Task: estimate the r²SCAN+rVV10 result for C6 Cd1 Se2 Tl2 (P6₃mc, no. 186).
Answer: net moment 0.00 μB/atom

Q: What does r2SCAN give for gunningite (ZnSO₄·H₂O)?
A: The net moment is 0.00 μB/atom.

Task: estimate the r²SCAN+rVV10 result for Ni3 O4 Rb1 (P4/mmm, no. 123) (remark: the magnetic order is undecided).
Answer: net moment 0.38 μB/atom

Task: estimate the PBE result for Ni2 Sc5 Y1 (Amm2, no. 38).
Answer: net moment 0.00 μB/atom

Task: estimate the r²SCAN+rVV10 result for K2ZnS2 (Ibam).
Answer: net moment 0.00 μB/atom

Task: estimate the PBEsol result for Co1 Ge1 Rh1 (Cmcm, no. 63).
Answer: net moment 0.00 μB/atom

Q: What does r2SCAN give for NaGa2H7 (P21)?
A: The net moment is 0.00 μB/atom.

Q: What does r2SCAN give for CrSn2TaO6 (R3)?
A: The net moment is 0.00 μB/atom.

Task: estimate the r2SCAN result for F6 Li2 Zr1 (C2/c, no. 15).
Answer: net moment 0.00 μB/atom

Task: estimate the r2SCAN result for Ba2 Ce1 O6 Sb1 (C2/m, no. 12) (remark: the magnetic order is undecided).
Answer: net moment 0.10 μB/atom

Task: estimate the PBE result for Ni6AlSi2 (P-62m).
Answer: net moment 0.00 μB/atom

Task: estimate the r²SCAN+U result for Ba2 Fe1 O4 (Cmce, no. 64).
Answer: net moment 0.57 μB/atom

Q: What does r²SCAN+rVV10 give for Cl1 I1 Pd1 (P3m1, no. 156)?
A: The net moment is 0.00 μB/atom.

Q: What does r²SCAN+U give for Co1 Li2 O3 (Cmc2₁, no. 36)?
A: The net moment is 0.00 μB/atom.

Task: estimate the PBE result for Gd4 Li1 Zn1 (P4/mmm, no. 123).
Answer: net moment 0.00 μB/atom

Q: What does HSE06 give for Li1 S1 (I4/mcm, no. 140)?
A: The net moment is 0.00 μB/atom.

Task: estimate the HSE06 result for KLaTe2 (R-3m).
Answer: net moment 0.00 μB/atom

Q: What does r2SCAN give for Fe1 Li3 N2 (Ibam, no. 72)?
A: The net moment is 0.00 μB/atom.

Q: What does r2SCAN give for Bi1 H3 La2 (P3̄m1, no. 164)?
A: The net moment is 0.00 μB/atom.

Q: What does PBE give for As3 Fe2 Ti4 (Amm2, no. 38)?
A: The net moment is 0.00 μB/atom.

Q: What does r²SCAN+U give for B2 Mn1 O4 (I4̄2d, no. 122)?
A: The net moment is 0.00 μB/atom.

Task: estimate the r2SCAN result for Ga3 Rh6 Si1 (Pmn2₁, no. 31).
Answer: net moment 0.00 μB/atom

Task: estimate the r2SCAN result for Li1 P1 Zn1 (R3m, no. 160).
Answer: net moment 0.00 μB/atom

Task: estimate the HSE06 result for stannite-type Ag₂FeSnS₄.
Answer: net moment 0.00 μB/atom